First-principles data

an isolated pair of neutral C and Pb atoms, lowest electronic state found, head-on collision, by centre-of-mass energy by scalar-relativistic MP2 (remark: not checked against measurements; lacks spin-orbit coupling, which matters here) => distance of closest approach (at 1 eV) 1.551 Å, distance of closest approach (at 3 eV) 1.480 Å, distance of closest approach (at 10 eV) 1.333 Å, distance of closest approach (at 30 eV) 1.141 Å, distance of closest approach (at 100 eV) 0.894 Å
gas-phase reaction InMe2(iBu) → InHMe2 + Me2C=CH2 by PBE0-D3(BJ) (remark: not checked against measurements) => reaction enthalpy at 298 K 91.7 kJ/mol, reaction entropy at 298 K and 1 bar 162 J/(mol K)
AlFI adsorbed on Al-terminated γ-TiAl(110) by optB88-vdW//rev-vdW-DF2 (remark: the same calculation in rev-vdW-DF2 missed its lab check) => formation energy (against Al(s), HF(g), HI(g) and H2(g)) -3.99 eV
bare Mo(110) surface, full inhibitor layer of methanesulfonic acid (bound by MeSO3H → CH3SO3* + ½ H2), 1.54 nm² cell, 5.9 molecules per nm² by r2SCAN+rVV10 (remark: this method missed its lab check on layers' densities and losses) => mean reaction energy per molecule -2.50 eV, reaction energy of putting back the most weakly held molecule -1.67 eV
bare Si(100), with buckled dimers (p(2×2)), C atom (in C3H9Si; bonded to 3 H and Si; one of 3 alike) of the adsorbed product of the step SiMe3(NMe2) → SiMe3* + NMe2*, coverage 0.85 per nm² by r2SCAN ΔSCF on r2SCAN+rVV10 geometries (remark: not checked against measurements; the product may have lower forms) => core-level C 1s binding-energy shift (relative to C bonded to 3 H and Si in gaseous SiMe3(NMe2)) -0.46 eV, initial-state part of the C 1s shift (relative to C bonded to 3 H and Si in gaseous SiMe3(NMe2)) 1.08 eV, final-state (screening) part of the C 1s shift (relative to C bonded to 3 H and Si in gaseous SiMe3(NMe2)) -1.54 eV
amorphous oxide with a metal composition of In:Ga:Zn = 1:2:1, O atom (bonded to 2 In and 1 Ga; 3.90 Å from the defect) at interstitial H (charge -1; as a hydroxyl; nearest metals Ga at 2.3 Å, Zn at 2.3 Å, In at 2.6 Å, Ga at 2.8 Å and Ga at 3.0 Å) by DFT (r2SCAN) (remark: not checked against measurements; a learned potential made the glass; it may ionize in a larger cell; metals trap two of the electrons, and in HSE06 such forms are almost never as stable as charge +1; without the cell's charged background, about 0.2 eV higher per unit of positive charge; with the core hole its sign may differ) => initial-state O 1s binding-energy shift (relative to its element's mean in the defect-free film) 0.11 eV, initial-state O 1s binding-energy shift (relative to the same atom without the defect) 0.23 eV
Si3Ge (P-4m2) doped with aluminum to 7.5×10²⁰ cm⁻³ (2.08% of the silicon sites), ordered alloy, periodic array of neutral dopants, site beside 2 Si and 2 Ge, at the undoped r2SCAN lattice, site symmetry mm2, no spin-orbit coupling by LAK on r2SCAN geometries (remark: the same calculation in HSE06 missed its lab check; another form is close in energy, and other methods may prefer it) => optical effective mass of the holes 0.368 m_e, unscreened plasma energy 1.68 eV
m-HfO2(-111) surface with mixed hydroxylation, 2.3 bridging and 2.3 terminal OH per nm², reaction (O)2Hf(C5H5)(NMe2)* + H2O → (O)2Hf(C5H5)(OH)* + HNMe2 (co-reactant's ligand exchange; following O-H* + HfCp(NMe2)3 → O-Hf(C5H5)(NMe2)2* + HNMe2 and then O-H* + O-Hf(C5H5)(NMe2)2* → (O)2Hf(C5H5)(NMe2)* + HNMe2; the grafted Hf is bonded to three O of the surface), 1.31 nm² cell by ωB97M-V//r2SCAN+rVV10 (remark: r2SCAN+rVV10 missed its lab check on barriers; the barrier may be largely the molecule's release from another site) => activation barrier (from the adsorbed state) 0.91 eV, transition-state energy (relative to the separated reactants) -0.38 eV, reverse barrier (from the adsorbed products) 1.43 eV, overall barrier (largest rise from any state to a later one, desorption included) 1.35 eV
polar orthorhombic (Pca21) Hf0.5Zr0.5O2 with Ga on 12.5% of the cation sites and compensating vacancies on 3.12% of the O sites, (001) film at -2% biaxial strain, one quasi-random Hf14Zr14Ga4O62 cell by r2SCAN+rVV10 => effective coordination number of O 3.3, mean bond length of O 2.091 Å
InGaZnO4 quenched into the amorphous state at 270 K ps⁻¹, O atom (bonded to 1 In and 2 Ga; 3.04 Å from the defect) at interstitial H (charge -1; as a hydroxyl; nearest metals Zn at 2.5 Å, Ga at 2.8 Å, In at 2.9 Å, Zn at 3.0 Å and Ga at 3.1 Å) by LAK on r2SCAN geometries (remark: such values missed their lab check; a learned potential made the glass; metals trap two of the electrons, and in HSE06 such forms are almost never as stable as charge +1; includes a lasting rearrangement of the glass) => quadrupole coupling C_Q of ¹⁷O 4.84 MHz
β-Si3N4(0001) with 6.0 OH and 6.0 NH per nm², reaction Ru(tmm)(CO)3 → Ru(tmm)(CO)2* + CO (Ru(tmm)(CO)3 = tricarbonyl(trimethylenemethane)ruthenium) at a full inhibitor layer of bis(dimethylamino)dimethylsilane (bound by SiMe2(NMe2)2 + H* → SiC4H12N* + C2H7N; 2.0 per nm²), 1.50 nm² cell, gas at 10 Pa by transition-state theory on optB88-vdW//r2SCAN+rVV10 (remark: not checked against measurements; from a constrained structure, not a true saddle; the final products' energy is unknown; the slab has a lower form; with estimated vibrations) => log10 of the net rate per site in s⁻¹, ignoring competing reactions (150 °C) -38.1, log10 of the net rate per site in s⁻¹, ignoring competing reactions (250 °C) -30.8, log10 of the net rate per site in s⁻¹, ignoring competing reactions (350 °C) -25.9
O-vacancy defect in a-In-Ga-Zn-O of metal composition In:Ga:Zn = 3:1:2 (atomic), mean over sites, Fermi level at the conduction band minimum, against ½O2 by hybrid DFT (HSE06) (remark: a learned potential made the glass; not checked against measurements; some of its traps are shallow in r2SCAN, and may ionise in a larger cell) => formation energy (charge 0) 3.27 eV
interstitial hydrogen in amorphous indium gallium oxide (In:Ga = 1:2), 180-atom sample no. 5 by hybrid DFT (HSE06) (remark: a learned potential made the glass; not checked against measurements; the RPA puts such levels lower in energy) => transition level below conduction band (+1/-1, between each charge's most stable site, counting only the hydride at -1) -0.67 eV, transition level below conduction band (+1/-1, between each charge's most stable site) -0.43 eV
methylated silica glass (SiCOH) with equal numbers of methyl groups and Si atoms (simulation cell Si22C22O33H66), reaction Si-CH3 + HCl → Si-Cl + CH4 of one molecule with one Si-CH3 bond, mean over 3 typical bonds by r2SCAN on r2SCAN+rVV10 geometries (remark: barely checked against measurements; the glass is a bond-switching model; probably about 0.2 eV too low, to judge by coupled cluster on molecules) => transition-state energy (relative to the free gas and the empty glass) 1.85 eV, activation barrier (from the molecule's lowest state beside the bond) 2.10 eV
bond cleavage in gaseous CCl2I2⁻ yielding CClI2⁻ and a neutral Cl atom by ωB97M-V//ωB97X-D3(BJ) (remark: not checked against measurements) => dissociation energy at 0 K 2.40 eV
the reaction C2H5* → CH3* + CH2* on Si-terminated MnP-type RhSi(011) (axes b < a < c) by rev-vdW-DF2 => C-C distance in the transition state (breaking bond) 2.11 Å, magnitude of the transition state's imaginary frequency (rigid slab) 422 cm-1, net Bader charge on the adsorbate in the transition state -0.54 e, zero-point correction to the forward barrier -0.10 eV
CoAl (Pm-3m), free-standing 3.99 nm thick (110) film, 20 atomic layers by r2SCAN on rescaled PBEsol geometries => density of states at the Fermi level 0.328 states/(eV atom)
an O vacancy near the interface of amorphous SiO2 on amorphous InGaZnO4 (model 2), 1.3 Å into the amorphous InGaZnO4 from interface 2, total charge +2, reaction: H in the O vacancy + H on a nearby anion → the vacancy + H2 by hybrid DFT (HSE06) (remark: one path at one site in one model; the reactants have a lower arrangement; not checked against measurements) => forward barrier 0.37 eV, reaction energy (final less initial state) 0.18 eV
gas-phase reaction Nb(OEt)5 + H2 → NbH(OEt)4 + EtOH by transition-state theory on r2SCAN-D4//PBE0-D3(BJ) (remark: not checked against measurements; the saddle lies below the separated products) => log10 of the rate per molecule in s⁻¹ under 100 Pa of the co-reactant (200 °C) -7.9, log10 of the rate per molecule in s⁻¹ under 100 Pa of the co-reactant (300 °C) -5.9, log10 of the rate per molecule in s⁻¹ under 100 Pa of the co-reactant (400 °C) -4.5
the gas-phase dissociative electron attachment e⁻ + SiMe3Br → SiMe2Br + CH3⁻ by CCSD(T)//ωB97X-D3(BJ) (remark: not checked against measurements) => thermochemical threshold energy at 0 K 3.87 eV
bare Cu(111) surface, reaction Ru(chd)(CO)3 → Ru(CO)3* + chd* (Ru(chd)(CO)3 = tricarbonyl(1,3-cyclohexadiene)ruthenium), 0.88 nm² cell by optB88-vdW//r2SCAN+rVV10 (remark: r2SCAN+rVV10 missed its lab check on barriers; a lower path may exist; crowded by its periodic images) => transition-state energy (relative to the separated reactants) -0.62 eV, largest barrier from a minimum on the path itself 0.27 eV
Ce-doped polar orthorhombic (Pca2_1) HfO2 with Ce on 6.25% of cation sites, the dopants filling adjacent cation planes normal to the polar phase's c axis in turn, stress-free, Hf30Ce2O64 cell, uniform polarization reversal with the polar and spacer layers swapping roles by DFT (LDA) (remark: not checked against measurements; another path to the same state is lower) => switching barrier 124.4 meV per formula unit
bare TiN(100), reaction [C6H5S]* + Ru(tmm)(CO)3 → [C6H5S]Ru(tmm)(CO)2* + CO (Ru(tmm)(CO)3 = tricarbonyl(trimethylenemethane)ruthenium) at a full inhibitor layer of benzenethiol (bound by PhSH → C6H5S* + ½ H2; 2.8 per nm²), less one molecule per cell,, 1.78 nm² cell by optB88-vdW//r2SCAN+rVV10 (remark: not checked against measurements; an unconfirmed saddle; its electronic state is in doubt) => activation barrier (from the adsorbed state) 1.57 eV
the reaction CH2C(CH)O* → CHC(CH)O* + H* on Ru(10-15) by harmonic transition-state theory on optB88-vdW//rev-vdW-DF2 (remark: the same calculation in rev-vdW-DF2 missed its lab check on barriers) => log10 of the forward rate constant in s⁻¹ (200 °C) 5.6, log10 of the forward rate constant in s⁻¹ (300 °C) 6.9, log10 of the forward rate constant in s⁻¹ (400 °C) 7.9, log10 of the backward rate constant in s⁻¹ (300 °C, per site at unit coverages) 6.3
hydroxylated wurtzite ZnO(0001), with 5.6 bridging OH per nm², reaction O-H* + SnBr4 → O-SnBr3* + HBr (first ligand exchange), 1.08 nm² cell by r2SCAN+rVV10 (remark: the polar slab has an unscreened field; the saddle covers only a later part of the step; the saddle may be that of another motion) => Bader charge of the reacting O atom at the transition state -1.20 e, Bader charge of the reacting H atom at the transition state 0.17 e, Bader charge of the reacting Sn atom at the transition state 1.90 e, Bader charge of the reacting Br atom at the transition state -0.17 e
gaseous ZnMe(SiH3)⁺, doublet, cation of: methyl(silyl)zinc by ωB97X-D3(BJ) => zero-point energy 1.595 eV
cyclo[CH2CH2CH2CH2CH2CH2]* -> cyclo[CH2CH2CH2CH2CH2CH]* + H* on Al-terminated RuAl(100) by harmonic transition-state theory on r2SCAN+rVV10//rev-vdW-DF2 (remark: the same calculation in rev-vdW-DF2 missed its lab check on barriers) => log10 of the forward rate constant in s⁻¹ (200 °C) -1.6, log10 of the forward rate constant in s⁻¹ (300 °C) 0.8, log10 of the forward rate constant in s⁻¹ (400 °C) 2.5, log10 of the backward rate constant in s⁻¹ (300 °C, per site at unit coverages) 3.3, log10 of the reaction probability per collision from the gas (300 °C) -10.7
gaseous GeCl(OMe), name: chloro(methoxo)germanium by ωB97X-D3(BJ) => Hirshfeld charge on the Ge atom 0.40 e, Hirshfeld charge on the Cl atom -0.21 e, Hirshfeld charge on the methoxo ligand -0.18 e
gaseous TiCl3(NC4H8), name: trichloro(pyrrolidino)titanium by binary-encounter-Bethe (BEB) theory on Hartree-Fock orbitals with an ωB97M-V threshold (remark: not checked against measurements; Hartree-Fock's electronic state may differ from DFT's) => peak total electron-impact ionization cross section 23.1 Å², electron energy at the peak of the ionization cross section 76 eV
wurtzite-type AlN with indium substituted on 16.7% of the cation sites, stress-free, one quasi-random Al40In8N48 cell by r2SCAN+rVV10 (remark: not checked against measurements) => lattice constant a 3.172 Å, lattice constant c 5.101 Å
gas-phase dissociative ionization e⁻ + SnCl3(OiPr) → SnCl2(OiPr) + Cl⁺ + 2 e⁻ by r2SCAN-D4//ωB97X-D3(BJ) (remark: not checked against measurements) => thermochemical threshold energy at 0 K 16.51 eV
hydroxylated α-Al2O3(0001), with 15.3 bridging OH per nm², gain peak (mostly the O-H stretch of hydrogen-bonded OH bonded to two Al) in the infrared difference spectrum (after less before, reacting groups only, field normal to the surface, 20 cm-1 line width) of the step O-H* + SiMe2(NMe2)2 → O-SiMe2(NMe2)* + HNMe2, 1.4 nm² cell by r2SCAN+rVV10 (remark: such values missed their lab check in r2SCAN+rVV10; the product may have lower forms) => harmonic wavenumber 3152 cm-1